{"formula": "triclinic Li2Fe4O3F8", "sg": "P-1, no. 2", "xc": "r2SCAN+U", "valence-band separation Ev1 − Ev2 within the VBM spin channel [eV]": 0.12}
{"formula": "monoclinic Rb2PaSb2S6", "sg": "C2/m, no. 12", "xc": "r2SCAN+rVV10", "valence-band separation Ev1 − Ev2 within the VBM spin channel [eV]": 1.22, "depth of the opposite-spin valence-band top below the VBM [eV]": 1.29}
{"formula": "tetragonal BaCuF4", "sg": "I4/mcm, no. 140", "xc": "DFT (r2SCAN)", "valence-band separation Ev1 − Ev2 within the VBM spin channel [eV]": 0.00}
{"formula": "double perovskite Sr2YbNbO6", "xc": "DFT (r2SCAN)", "valence-band separation Ev1 − Ev2 within the VBM spin channel [eV]": 0.00}
{"formula": "cubic AlPuF6", "sg": "Fm-3m, no. 225", "xc": "DFT (r2SCAN)", "valence-band separation Ev1 − Ev2 within the VBM spin channel [eV]": 0.00}
{"formula": "hexagonal EuMnOS", "sg": "P6_3mc, no. 186", "xc": "DFT (r2SCAN)", "valence-band separation Ev1 − Ev2 within the VBM spin channel [eV]": 0.00}
{"formula": "Cu5O2(PO4)2", "sg": "P-1", "xc": "DFT (r2SCAN)", "valence-band separation Ev1 − Ev2 within the VBM spin channel [eV]": 0.02}
{"formula": "trigonal MnScPaO6", "sg": "P312, no. 149", "xc": "r2SCAN+U", "valence-band separation Ev1 − Ev2 within the VBM spin channel [eV]": 0.32}
{"formula": "KFe(SO4)2·H2O", "sg": "P21/m", "xc": "r2SCAN+U", "valence-band separation Ev1 − Ev2 within the VBM spin channel [eV]": 0.00}
{"formula": "monoclinic RbNa2GeF8", "sg": "P2/m, no. 10", "xc": "DFT (r2SCAN)", "valence-band separation Ev1 − Ev2 within the VBM spin channel [eV]": 0.00}
{"formula": "rhombohedral Li6CoBr6Cl2", "sg": "R-3m, no. 166", "xc": "r2SCAN+U", "valence-band separation Ev1 − Ev2 within the VBM spin channel [eV]": 0.18}
{"formula": "triclinic C14H32B2CoO18", "sg": "P-1, no. 2", "xc": "r2SCAN+rVV10", "valence-band separation Ev1 − Ev2 within the VBM spin channel [eV]": 0.12, "depth of the opposite-spin valence-band top below the VBM [eV]": 0.93}
{"formula": "monoclinic Sr2BiAmO6", "sg": "P2_1/c, no. 14", "xc": "DFT (r2SCAN)", "valence-band separation Ev1 − Ev2 within the VBM spin channel [eV]": 0.04}
{"formula": "rhombohedral MnSeS", "sg": "R3m, no. 160", "xc": "r2SCAN+rVV10", "valence-band separation Ev1 − Ev2 within the VBM spin channel [eV]": 0.03}
{"formula": "hexagonal Gd2OSeF2", "sg": "P6_3/m, no. 176", "xc": "DFT (r2SCAN)", "valence-band separation Ev1 − Ev2 within the VBM spin channel [eV]": 0.00}
{"formula": "Zn2CoCl6", "sg": "C2/c", "xc": "r2SCAN+U+rVV10", "valence-band separation Ev1 − Ev2 within the VBM spin channel [eV]": 0.06}
{"formula": "triclinic C18H32Cl2CoN12O4", "sg": "P-1, no. 2", "xc": "r2SCAN+rVV10", "valence-band separation Ev1 − Ev2 within the VBM spin channel [eV]": 0.06, "depth of the opposite-spin valence-band top below the VBM [eV]": 0.42}
{"formula": "rhombohedral CsUI6", "sg": "R-3, no. 148", "xc": "r2SCAN+U", "valence-band separation Ev1 − Ev2 within the VBM spin channel [eV]": 0.00}
{"formula": "LiMo2O4", "sg": "C2/c", "xc": "r2SCAN+U", "valence-band separation Ev1 − Ev2 within the VBM spin channel [eV]": 0.00}
{"formula": "CuZnMnSnSe4", "sg": "I-4", "xc": "r2SCAN+rVV10", "valence-band separation Ev1 − Ev2 within the VBM spin channel [eV]": 0.71}
{"formula": "YMo2F11", "sg": "Ibam", "xc": "r2SCAN+U", "valence-band separation Ev1 − Ev2 within the VBM spin channel [eV]": 0.00}
{"formula": "FeHf2F11", "sg": "Ibam", "xc": "r2SCAN+U", "valence-band separation Ev1 − Ev2 within the VBM spin channel [eV]": 0.00}
{"formula": "AgCuF3", "sg": "P63/mmc", "xc": "DFT (r2SCAN)", "valence-band separation Ev1 − Ev2 within the VBM spin channel [eV]": 0.00}
{"formula": "rhombohedral RbIn2PuI6", "sg": "R3, no. 146", "xc": "r2SCAN+rVV10", "valence-band separation Ev1 − Ev2 within the VBM spin channel [eV]": 0.18}